Calculated properties

[DFT-r2SCAN] Y2Cu2Ag in P4/mbm: L* value = 79, CIE a* = 3, b* value = 21, metric chroma C*ab = 22